Calculated properties

[r2SCAN meta-GGA] La4Si2Sb [I-42d], Bi substituting for Si, 1 in 8: mean density of states in a window of roughly ±0.4 eV centred on EF = 0.734 states/eV per atom
[r²SCAN+SOC] Pt4NiCu11 [Fmmm, No. 69], neutral Cu vacancy (V_Cu) (site 3 of 5), cell size N_atoms = 32: mean density of states in a window of roughly ±0.4 eV centred on EF = 0.640 states/eV per atom
[DFT (PBEsol)] 6H-BaFeO3 [P63/mmc, No. 194], neutral O vacancy (V_O) (site 1 of 2), cell size N_atoms = 30: mean density of states in a window of roughly ±0.4 eV centred on EF = 0.340 states/eV per atom, spin polarization near the Fermi level = -54.46 %, M_tot per cell = 18.49 Bohr magnetons, maximum local spin moment = 3.045 Bohr magnetons
[DFT-LDA] Mo5Ge3C [P63/mcm, No. 193], Pb dopant on a Mo site (Pb_Mo) (8-fold site), 1 in every 20 substituted: mean density of states in a window of roughly ±0.4 eV centred on EF = 0.722 states/eV per atom
[WC] MnFeNi6 [P4/mmm, No. 123]: mean density of states in a window of roughly ±0.4 eV centred on EF = 0.873 states/eV per atom, spin polarization near the Fermi level = -16.59 %, maximum local spin moment = 3.068 Bohr magnetons
[r²SCAN+rVV10] Ta3Si2 [P4/mbm], Sn substituting for Si, 1 in 12: mean density of states in a window of roughly ±0.4 eV centred on EF = 0.482 states/eV per atom
[DFT-LDA] Sc3Ge4 [Cmcm, No. 63], neutral Ge interstitial (Ge_i), cell size N_atoms = 42: mean density of states in a window of roughly ±0.4 eV centred on EF = 0.376 states/eV per atom
[DFT (PBEsol)] Mg4Co [C2/c, No. 15], Mn dopant on a Co site (Mn_Co), 1 in every 6 substituted: mean density of states in a window of roughly ±0.4 eV centred on EF = 0.590 states/eV per atom, spin polarization near the Fermi level = -34.01 %, M_tot per cell = 7.628 Bohr magnetons, maximum local spin moment = 3.277 Bohr magnetons
[mBEEF] CoIrIn4 [I422, No. 97]: mean density of states in a window of roughly ±0.4 eV centred on EF = 0.500 states/eV per atom
[DFT (PBEsol)] SrPdSb [P63/mmc], Sn substituting for Sb, 1 in 8: mean density of states in a window of roughly ±0.4 eV centred on EF = 0.668 states/eV per atom
[r²SCAN+D3(BJ)] Zr5TaC2N4 [P-6m2, No. 187], neutral C vacancy (V_C), cell size N_atoms = 48: mean density of states in a window of roughly ±0.4 eV centred on EF = 0.256 states/eV per atom
[r2SCAN meta-GGA] Ag2GaAl6 [C2/m, No. 12], neutral interstitial C atom (C_i), cell size N_atoms = 27: mean density of states in a window of roughly ±0.4 eV centred on EF = 0.339 states/eV per atom
[HSE06 hybrid DFT] LaYAgCu [P4mm, No. 99], Fe dopant on a Cu site (Fe_Cu), 1 in every 8 substituted: mean density of states in a window of roughly ±0.4 eV centred on EF = 0.681 states/eV per atom
[r2SCAN meta-GGA] Ta4Co7RuAl4 [P-43m, No. 215]: mean density of states in a window of roughly ±0.4 eV centred on EF = 0.253 states/eV per atom, spin polarization near the Fermi level = 98.01 %, maximum local spin moment = 1.180 Bohr magnetons, TaCo2Al–TaRu2Al mixing energy (Fm-3m endmembers as reference) = 27.06 meV atom⁻¹
[r2SCAN meta-GGA] HfZr2Ru3 [P4/mmm, No. 123]: mean density of states in a window of roughly ±0.4 eV centred on EF = 0.281 states/eV per atom
[HSE06 hybrid DFT] NbRu3Si2 [P4/mmm, No. 123], Ta dopant on a Nb site (Ta_Nb), 1 in every 4 substituted: mean density of states in a window of roughly ±0.4 eV centred on EF = 0.381 states/eV per atom
[DFT (PBEsol)] Ca2Pt7CuP3 [I-4m2, No. 119], neutral interstitial H atom (H_i), cell size N_atoms = 26: mean density of states in a window of roughly ±0.4 eV centred on EF = 0.434 states/eV per atom
[HISS] L12 VPd3, Cd dopant on a vanadium site (Cd_V), 1 in every 8 substituted: mean density of states in a window of roughly ±0.4 eV centred on EF = 0.479 states/eV per atom, spin polarization near the Fermi level = -24.51 %, maximum local spin moment = 2.503 Bohr magnetons
[DFT-LDA] CaY2TiP4 [P2/m, No. 10]: mean density of states in a window of roughly ±0.4 eV centred on EF = 0.237 states/eV per atom
[DFT-LDA] Ti5Mo2C7 [R-3m, No. 166]: mean density of states in a window of roughly ±0.4 eV centred on EF = 0.299 states/eV per atom
[r²SCAN+SOC] Au3In3BiSb2 [P3m1, No. 156], Pt dopant on an Au site (Pt_Au) (next to 4 In and 4 Sb), 1 in every 12 substituted (remark: doubtful): mean density of states in a window of roughly ±0.4 eV centred on EF = 0.402 states/eV per atom
[HISS] Pd2B [Pnnm, No. 58], Cu dopant on a Pd site (Cu_Pd), 1 in every 16 substituted: mean density of states in a window of roughly ±0.4 eV centred on EF = 0.199 states/eV per atom
[HSE06 hybrid DFT] NbPt [P4/mmm, No. 123], Zr dopant on a Nb site (Zr_Nb), 1 in every 16 substituted: mean density of states in a window of roughly ±0.4 eV centred on EF = 0.456 states/eV per atom
[EV93] PdCu4Sb [F-43m], neutral Pd-on-Sb antisite, 24-atom cell: mean density of states in a window of roughly ±0.4 eV centred on EF = 0.414 states/eV per atom